Computed values

Stillinger-Weber (force field) gives Zn4SSeTe2 (P3m1) a compression modulus of 86 GPa.
DFT (PBEsol) predicts that ZnSe (Fm-3m) has a N(E) within ~0.2 eV of EF of 0.350 states/eV per atom and an average Fermi velocity of 4.906 10⁵ m/s.
r2SCAN meta-GGA predicts that ε-Au3In (at 6 GPa) has a ρ of 16.60 g/cm3 and a volume change of -4.134 %.
MACE-MPA-0 (machine-learned potential) predicts that Cs3La3S4Te2 (P1) has a G_Hill of 11.68 GPa, a Young's modulus E in the Hill approximation of 30.67 GPa, a Γ-point frequency of the computational cell's topmost phonon branch of 215.3 cm^-1, a ΔE_mix vs. R3m CsLaTe2 and R3m CsLaS2 of 27.62 meV/atom, a Poisson's ratio (Voigt–Reuss–Hill average) of 0.314 and a polycrystalline longitudinal sound velocity of 3.111 km s⁻¹.